Task: estimate the r²SCAN result for Cr2Zn2Al7 (C2/m, monoclinic).
Answer: atomic volume 15.0 Å³ per atom

Task: estimate the HSE result for RbAg2MnCl8 (P-1, triclinic).
Answer: calculated bandgap energy 1.41 eV

Q: What does r²SCAN give for the 99Ru Mössbauer spectrum of LiRuF4 (P21/c)?
A: The isomer shift (IS) at the Ru site relative to Ru metal is -0.78 mm/s, the signed quadrupole coupling constant (QCC) of Ru is -1.19 mm/s, the V_zz(Ru) is -15.4 ×10²¹ V/m² and the η of the EFG at Ru is 0.63.

Task: estimate the r²SCAN+rVV10 result for C11H8O4 (P-1, triclinic).
Answer: shear modulus 6.5 GPa, Young's modulus E 16.7 GPa, Poisson coefficient 0.29, density 1.56 g/cc, bulk modulus 12.5 GPa and universal anisotropic index 6.6

Q: What does r²SCAN+U give for SrCr3Ti4O12 (Im-3, cubic)?
A: The energy separation to the next valence band of the same spin is 0.00 eV.

Q: What does r²SCAN give for TaFeP (Pnma)?
A: The real part of the dielectric function at 633 nm is 8.2 and the imaginary part of the dielectric constant at a wavelength of 633 nm is 30.

Q: What does r²SCAN+rVV10 give for HI3O8 (P2_1/c, monoclinic)?
A: The ΔE(VB1–VB2) is 0.00 eV.

Task: estimate the r²SCAN result for Ti2TaSb (P4/mmm).
Answer: heat of formation -0.35 eV per atom

Task: estimate the r²SCAN with spin–orbit coupling result for Ni2Rh3Ir (P4/mmm, tetragonal).
Answer: Ni orbital moment for magnetization along the c axis 0.065 μ_B and orbital moment per Ni atom (M ∥ a) 0.047 μ_B

Q: What does r²SCAN give for Bi2CmO4At (P4/mmm)?
A: The average Bi Bader charge is 1.79 e, the average Bader charge of Cm is 2.17 e, the average O Bader charge is -1.29 e and the average At Bader charge is -0.58 e.

Q: What does r²SCAN give for PbGd2Si2S8 (Cc, monoclinic)?
A: The E above hull is 0.0 meV/atom, the cohesive energy E_c is 4.77 eV per atom, the density is 4.58 g/cc and the ΔE_f with SOC is -1.378 eV per atom.
In experiments on PbGd2Si2S8 (R-3c), the density is 4.663 g/cm³ (powder, calculated from lattice parameters).

Q: What does r²SCAN+rVV10 give for KCeAlS4 (P2_1/m, monoclinic)?
A: The n-type DOS effective mass is 23 m₀, the conduction band effective density of states N_c at 300 K is 2.8e+21 per cm³, the energy separation to the next conduction band is 0.00 eV, the effective mass of holes is 0.63 m₀, the density-of-states mass m_d* for holes is 1.2 m₀ and the effective density of states for holes at T = 300 K is 3.2e+19 per cm³.

Task: estimate the r²SCAN result for Na2Sc2TeS6 (C2/m, monoclinic).
Answer: Sc quadrupolar coupling magnitude 3.10 MHz, highest pure quadrupole resonance frequency of scandium 0.649 MHz, V_zz(Te) -6.56 ×10²¹ V/m² and η of the EFG at Te 0.49

Q: What does r²SCAN give for Y3Rh2Sn3 (Cmcm, orthorhombic)?
A: The average imaginary part of the interband relative permittivity (800–2500 nm) is 28.

Q: What does r²SCAN give for La2IrAgAl (P2_1/m, monoclinic)?
A: The heat of formation is -0.58 eV per atom.

Q: What does r²SCAN give for Pd8Al2Ge (Immm, orthorhombic)?
A: The colour parameter L* is 82, the a* coordinate in CIELAB color space is 0.00, the CIELAB b* is 4 and the C* value in CIELAB color space is 4.

Q: What does r²SCAN give for Sr2In3Sn3 (Pmmm)?
A: The Bader volume averaged over Sr sites is 19.1 Å^3, the Bader volume averaged over In sites is 29.4 Å^3 and the Bader volume averaged over Sn sites is 33.3 Å^3.

Q: What does r²SCAN give for NbMnGe (Pnma, orthorhombic)?
A: The fractional change in magnetic moment per fractional change in volume is 2.24 and the bulk modulus is 140 GPa.

Q: What does r²SCAN give for Mg4TaPd15 (P4/mmm)?
A: The average Mg Bader charge is 1.62 e, the average Ta Bader charge is 1.65 e and the average Pd Bader charge is -0.54 e.

Q: What does r²SCAN give for LiBaNb2O6F (I-4m2, tetragonal)?
A: The ΔE(VB1–VB2) is 0.00 eV.

Task: estimate the r²SCAN result for Zr2V3Ru (R-3m).
Answer: magnetization M 0.01 μB per atom

Q: What does r²SCAN give for CaIn6Ga (P4/mmm, tetragonal)?
A: The Ga 4p orbital occupancy per atom is 1.7 and the occupied Ga 4p band center relative to the Fermi level is -3.77 eV.

Task: estimate the r²SCAN result for Mn4NiZnN2 (P-6m2, hexagonal).
Answer: calculated bandgap energy 0.00 eV

Task: estimate the r²SCAN result for Na3LiP2O7 (C222_1, orthorhombic).
Answer: stiffness matrix element C44 18.5 GPa, stiffness matrix element C55 40.2 GPa and stiffness matrix element C66 23.0 GPa